Calculated properties

hydroxylated α-cristobalite SiO₂(101) (single silanols, 4.9 OH/nm²), band of the antisymmetric C-H stretch of CH3 bonded to N (the higher in wavenumber of 2 such; 10 modes per cell) at the reacting site after the step Al-O-H* + Hf(NMe2)4 → Al-O-Hf(NMe2)3* + HNMe2 (earlier: AlMe3 monomer binds at O-H and loses Me as CH4, then H2O replaces the grafted group's Me with OH, releasing CH4 (twice)), 1.6 nm² cell by r²SCAN+rVV10 (remark: the product may have lower forms) => average length of the bonds undergoing the stretching vibration 1.097 Å, Cartesian harmonic force constant k coupling the two atoms along their bond 28.7 eV/Å²